Crystal, Space group, System, Method, Remark, Result
Hf₃PtN, #62, temperature: 300, r2SCAN meta-GGA, "without scattering by electrons; metallic, and in good metals electrons carry most of the heat; the lattice part leaves out scattering by electrons, so may be too high", "largest eigenvalue of κ_lat (r2SCAN, phonon BTE, T = 300 K) 4.41 W m-1 K-1; directionally averaged lattice thermal conductivity κl at 300 K for a monoisotopic composition (Peierls–Boltzmann equation, r2SCAN) 3.68 W m-1 K-1; lattice thermal conductivity along the a axis at 300 K from the Boltzmann transport equation with r2SCAN 4.41 W m-1 K-1; b-axis lattice thermal conductivity at 300 K from the Boltzmann transport equation with r2SCAN 3.53 W m-1 K-1; κph ∥ c (300 K, BTE, r2SCAN) 3.04 W m-1 K-1"
beta-niobium oxynitride, -, -, r2SCAN meta-GGA, -, "largest eigenvalue of κ_lat (r2SCAN, phonon BTE, T = 300 K) 20.46 W m-1 K-1"
Ag2SiO3, P212121, -, r2SCAN meta-GGA, -, "largest eigenvalue of κ_lat (r2SCAN, phonon BTE, T = 300 K) 1.98 W m-1 K-1"
BeTe, F-43m, -, r2SCAN meta-GGA, -, "largest eigenvalue of κ_lat (r2SCAN, phonon BTE, T = 300 K) 77.25 W m-1 K-1"
GaGeO₃, #162, -, r2SCAN meta-GGA, -, "largest eigenvalue of κ_lat (r2SCAN, phonon BTE, T = 300 K) 30.06 W m-1 K-1"
Cd₄Se₃S, #121, temperature: 300, r2SCAN+rVV10, -, "largest eigenvalue of κ_lat (r2SCAN, phonon BTE, T = 300 K) 5.69 W m-1 K-1; directionally averaged lattice thermal conductivity κl at 300 K for a monoisotopic composition (Peierls–Boltzmann equation, r2SCAN) 5.76 W m-1 K-1; 4-phonon to total scattering rate ratio for heat-carrying modes (phonon BTE, r2SCAN, 300 K) 41.4 %; Λ at κ_cum/κL = 0.5 (r2SCAN phonon BTE, 300 K) 165.3 nm; lattice thermal conductivity along the a axis at 300 K from the Boltzmann transport equation with r2SCAN 5.69 W m-1 K-1; b-axis lattice thermal conductivity at 300 K from the Boltzmann transport equation with r2SCAN 5.69 W m-1 K-1"
ZrSnO₄, #13, temperature: 300, r2SCAN meta-GGA, -, "largest eigenvalue of κ_lat (r2SCAN, phonon BTE, T = 300 K) 14.10 W m-1 K-1; directionally averaged lattice thermal conductivity κl at 300 K for a monoisotopic composition (Peierls–Boltzmann equation, r2SCAN) 12.59 W m-1 K-1; 4-phonon to total scattering rate ratio for heat-carrying modes (phonon BTE, r2SCAN, 300 K) 2.6 %; Λ at κ_cum/κL = 0.5 (r2SCAN phonon BTE, 300 K) 46.6 nm; lattice thermal conductivity along the a axis at 300 K from the Boltzmann transport equation with r2SCAN 13.82 W m-1 K-1; b-axis lattice thermal conductivity at 300 K from the Boltzmann transport equation with r2SCAN 10.02 W m-1 K-1"
antimony(III) telluride, #166, -, r2SCAN+rVV10, -, "largest eigenvalue of κ_lat (r2SCAN, phonon BTE, T = 300 K) 2.05 W m-1 K-1"
cadmium metagermanate, #15, -, r2SCAN meta-GGA, -, "largest eigenvalue of κ_lat (r2SCAN, phonon BTE, T = 300 K) 4.60 W m-1 K-1"
Zr₈O₂N₃, #166, temperature: 300, r2SCAN meta-GGA, "without scattering by electrons; metallic, and in good metals electrons carry most of the heat; the lattice part leaves out scattering by electrons, so may be too high", "largest eigenvalue of κ_lat (r2SCAN, phonon BTE, T = 300 K) 19.20 W m-1 K-1; directionally averaged lattice thermal conductivity κl at 300 K for a monoisotopic composition (Peierls–Boltzmann equation, r2SCAN) 18.48 W m-1 K-1; lattice thermal conductivity along the a axis at 300 K from the Boltzmann transport equation with r2SCAN 19.20 W m-1 K-1; b-axis lattice thermal conductivity at 300 K from the Boltzmann transport equation with r2SCAN 19.20 W m-1 K-1; κph ∥ c (300 K, BTE, r2SCAN) 12.15 W m-1 K-1"
YSc₃S₆, #11, -, r2SCAN+rVV10, -, "largest eigenvalue of κ_lat (r2SCAN, phonon BTE, T = 300 K) 5.49 W m-1 K-1"
HgCdTe2, R3m, -, r2SCAN+rVV10, -, "largest eigenvalue of κ_lat (r2SCAN, phonon BTE, T = 300 K) 1.14 W m-1 K-1"
Ba₂ZnAs₂, #72, -, r2SCAN meta-GGA, -, "largest eigenvalue of κ_lat (r2SCAN, phonon BTE, T = 300 K) 1.76 W m-1 K-1"
Al₂CS, #166, temperature: 300, r2SCAN+rVV10, -, "largest eigenvalue of κ_lat (r2SCAN, phonon BTE, T = 300 K) 99.25 W m-1 K-1; directionally averaged lattice thermal conductivity κl at 300 K for a monoisotopic composition (Peierls–Boltzmann equation, r2SCAN) 68.72 W m-1 K-1; 4-phonon to total scattering rate ratio for heat-carrying modes (phonon BTE, r2SCAN, 300 K) 3.6 %; Λ at κ_cum/κL = 0.5 (r2SCAN phonon BTE, 300 K) 260.3 nm; lattice thermal conductivity along the a axis at 300 K from the Boltzmann transport equation with r2SCAN 99.25 W m-1 K-1; b-axis lattice thermal conductivity at 300 K from the Boltzmann transport equation with r2SCAN 99.25 W m-1 K-1"
CaMg₅Sb₄, #164, -, r2SCAN+rVV10, -, "largest eigenvalue of κ_lat (r2SCAN, phonon BTE, T = 300 K) 1.85 W m-1 K-1"
pyrite-type magnesium ditelluride, -, -, r2SCAN+rVV10, -, "largest eigenvalue of κ_lat (r2SCAN, phonon BTE, T = 300 K) 4.39 W m-1 K-1"
sodium orthoantimonate, #13, -, r2SCAN+rVV10, -, "largest eigenvalue of κ_lat (r2SCAN, phonon BTE, T = 300 K) 4.75 W m-1 K-1"
double perovskite barium zinc tungstate, -, -, r2SCAN meta-GGA, -, "largest eigenvalue of κ_lat (r2SCAN, phonon BTE, T = 300 K) 4.56 W m-1 K-1"
Ag2Ga2SeS3, C2, -, r2SCAN+rVV10, -, "largest eigenvalue of κ_lat (r2SCAN, phonon BTE, T = 300 K) 0.69 W m-1 K-1"
zinc-blende AlP, F-43m, -, r2SCAN+rVV10, -, "largest eigenvalue of κ_lat (r2SCAN, phonon BTE, T = 300 K) 105.68 W m-1 K-1"
Cd₄TeSe₃, #160, -, r2SCAN+rVV10, -, "largest eigenvalue of κ_lat (r2SCAN, phonon BTE, T = 300 K) 3.57 W m-1 K-1"
AgCu₂PS₄, #31, -, r2SCAN meta-GGA, -, "largest eigenvalue of κ_lat (r2SCAN, phonon BTE, T = 300 K) 1.33 W m-1 K-1"
GeSi3, P-4m2, -, r2SCAN meta-GGA, -, "largest eigenvalue of κ_lat (r2SCAN, phonon BTE, T = 300 K) 92.34 W m-1 K-1"
chalcopyrite AGSe, #122, -, r2SCAN meta-GGA, -, "largest eigenvalue of κ_lat (r2SCAN, phonon BTE, T = 300 K) 0.85 W m-1 K-1"
Sr₆N₃I₂Br, #164, -, r2SCAN meta-GGA, -, "largest eigenvalue of κ_lat (r2SCAN, phonon BTE, T = 300 K) 3.37 W m-1 K-1"
rhombohedral BaTiO3, R3m, -, r2SCAN meta-GGA, -, "largest eigenvalue of κ_lat (r2SCAN, phonon BTE, T = 300 K) 7.53 W m-1 K-1"
ZrGeO4, I41/a, -, r2SCAN meta-GGA, -, "largest eigenvalue of κ_lat (r2SCAN, phonon BTE, T = 300 K) 15.15 W m-1 K-1"
Mg₃ZnO₄, #221, -, r2SCAN+rVV10, -, "largest eigenvalue of κ_lat (r2SCAN, phonon BTE, T = 300 K) 25.02 W m-1 K-1"
CaGaP, #63, temperature: 300, r2SCAN meta-GGA, "without scattering by electrons; metallic, and in good metals electrons carry most of the heat; the lattice part leaves out scattering by electrons, so may be too high", "largest eigenvalue of κ_lat (r2SCAN, phonon BTE, T = 300 K) 8.61 W m-1 K-1; directionally averaged lattice thermal conductivity κl at 300 K for a monoisotopic composition (Peierls–Boltzmann equation, r2SCAN) 7.54 W m-1 K-1; lattice thermal conductivity along the a axis at 300 K from the Boltzmann transport equation with r2SCAN 8.36 W m-1 K-1; b-axis lattice thermal conductivity at 300 K from the Boltzmann transport equation with r2SCAN 5.28 W m-1 K-1; κph ∥ c (300 K, BTE, r2SCAN) 8.61 W m-1 K-1"
MgHgTe2, I-42d, temperature: 300, r2SCAN meta-GGA, -, "largest eigenvalue of κ_lat (r2SCAN, phonon BTE, T = 300 K) 0.82 W m-1 K-1; directionally averaged lattice thermal conductivity κl at 300 K for a monoisotopic composition (Peierls–Boltzmann equation, r2SCAN) 0.81 W m-1 K-1; 4-phonon to total scattering rate ratio for heat-carrying modes (phonon BTE, r2SCAN, 300 K) 30.7 %; Λ at κ_cum/κL = 0.5 (r2SCAN phonon BTE, 300 K) 49.5 nm; lattice thermal conductivity along the a axis at 300 K from the Boltzmann transport equation with r2SCAN 0.79 W m-1 K-1; b-axis lattice thermal conductivity at 300 K from the Boltzmann transport equation with r2SCAN 0.79 W m-1 K-1"
HfNF, #14, -, r2SCAN meta-GGA, -, "largest eigenvalue of κ_lat (r2SCAN, phonon BTE, T = 300 K) 8.20 W m-1 K-1"
magnesium orthotitanate, #91, -, r2SCAN meta-GGA, -, "largest eigenvalue of κ_lat (r2SCAN, phonon BTE, T = 300 K) 12.71 W m-1 K-1"